Simulation summary

organosilica glass (SiCOH) with Si:CH3 = 3:2 (model composition Si27C18O45H54), reaction Si-O + H2S → Si-SH + H-O of one molecule with one Si-O bond, representative site, bond length 1.62 Å, first shell of attacked Si: 3 O + 1 C, first shell of leaving O: 2 Si at 150° to the bond, transition-state value / r²SCAN+rVV10 (remark: the glass is a bond-switching model) / Bader charge of the attacked Si: 2.98 e / Bader charge of the leaving O: -1.48 e / Bader charge of the molecule's S: -0.59 e / Bader charge of the transferred H: 0.64 e
amorphous organosilica (SiCOH) with a quarter of its siloxane linkages replaced by Si-CH2-Si (represented by Si32C16O48H32), reaction Si-O + H2O → Si-OH + H-O of one molecule with one Si-O bond, at one 1.63 Å bond picked as typical, with the attacked Si bonded to 2 O and 2 C, and the leaving O to 2 Si at an angle of 145° to the bond, before the molecule comes / r²SCAN+rVV10 (remark: the glass is a bond-switching model) / Bader charge of the attacked Si: 3.04 e / Bader charge of the leaving O: -1.64 e